W2BeB (#38) | r²SCAN | formation energy from the elements -0.38 eV per atom
LiGe2N3 (#36) | r²SCAN | crystallographic density D_x 4.86 g/cc | formation energy with respect to competing phases -120 meV per atom | atomisation energy per atom 4.40 eV per atom
zincblende aluminum arsenide | r²SCAN | maximum thickness-extensional electromechanical coupling k_t² 0.0 % | largest d_33 over all crystal orientations 0.7 pC/N | maximum longitudinal piezoelectric stress coefficient 0.08 C/m² | highest e31,f of a substrate-clamped film 0.07 C/m² | maximum longitudinal piezoelectric voltage coefficient 7.67 mV m/N | highest thin-film figure of merit for energy harvesting (e31,f²/ε) 0.1 GPa
KSmB12 (Fm-3m), (100) surface | GGA-PBEsol | vacuum work function 3.59 eV
olivine-type LiInSiO4 | Meep, on r2SCAN with the gap of HSE06 | flat-lens zone efficiency η under 633 nm illumination 14 %
Ba2Cr2Ti4O13 (#12) | r²SCAN | crystallographic density D_x 4.91 g/cc | formation energy with respect to competing phases -2 meV per atom | atomisation energy per atom 6.33 eV per atom
LiMoN2 (R3m) | r²SCAN | shear modulus 80 GPa | elastic modulus 208 GPa
Sc2SnTe4 (#62), temperature: 300, bands: hse06, carriers: holes, doping: 19 | AMSET without the carriers' screening of phonons (r2SCAN's bands fitted to HSE06's, with spin-orbit coupling) | AMSET hole drift mobility at T = 300 K 10 cm²/(V s) | AMSET-calculated p-type mobility at 300 K along the axis with the second-highest mobility 7 cm²/(V s) | ratio of POP to total scattering rate for holes in the pristine crystal at T = 300 K 97 % | polar optical phonon scattering rate of holes in the pure crystal at 300 K 176.6 per ps | hole mobility at p = 10¹⁹ cm⁻³ and 300 K (AMSET) 10 cm²/(V s) | p-type conductivity at p = 10¹⁹ cm⁻³ and 300 K (AMSET) 16 S/cm
KC2O2N5 (P-1) | r²SCAN | static dielectric constant ε_0 4.7
barium metaniobate (#55) | r²SCAN | lattice thermal conductivity along the a axis at 300 K from the Boltzmann transport equation with r2SCAN 2.20 W/(m·K) | b-axis lattice thermal conductivity at 300 K from the Boltzmann transport equation with r2SCAN 1.89 W/(m·K) | κ_ph ∥ c (300 K, BTE, r2SCAN) 6.88 W/(m·K) | κ-weighted median phonon MFP (r2SCAN, BTE, 300 K) 5.4 nm | isotopically pure average lattice thermal conductivity at 300 K (r2SCAN, BTE) 3.66 W/(m·K) | proportion of heat-carrying phonon scattering due to four-phonon interactions in an r2SCAN BTE calculation at 300 K 9.6 %
Ag3Se4Cl (22-1) surface (#5) | r²SCAN | E_surf 0.22 J/m2
bismuth telluroiodide (#156) | r2SCAN with spin-orbit coupling | overall proportion of CBM spin polarization along one axis from r2SCAN 50 % | r2SCAN VBM valley splitting 0.000 meV
Bi3AsSe3 (#11) | HSE | calculated direct gap E_g^dir 0.89 eV | calculated band gap with SOC 0.32 eV | crystallographic density D_x 7.20 g/cc | formation energy with respect to competing phases 46 meV per atom
BiPd2Te3 (P3m1) | r2SCAN+rVV10 | crystallographic density D_x 8.95 g/cc | formation energy with respect to competing phases 27 meV per atom | atomisation energy per atom 3.49 eV per atom | density of states at the Fermi energy 0.379 per eV per atom
Na2PdO2 (#71) | r2SCAN's bands fitted to HSE06's (with spin-orbit coupling) | HSE06+SOC band gap of the bands used 3.11 eV
Cu2Al2SeS3 (#5) | r²SCAN | calculated band-gap energy 2.02 eV